Calculated properties

DFT-PBEsol predicts that ZnFeSb (zinc iron antimonide) in No. 129 has a mean atomic volume of 16.0 Å3/atom.
DFT-PBEsol gives MgCdS2 in R3m (+0.5% uniaxial strain along [0001]) a mean atomic volume of 23.7 Å3/atom.
hybrid DFT (HSE06) predicts that BaCrO₆SrTa in No. 216 (at 6 GPa) (remark: not the ground state) has a mean atomic volume of 12.2 Å3/atom.
DFT (r2SCAN) gives CaMg2PAs in Cm a mean atomic volume of 22.4 Å3/atom.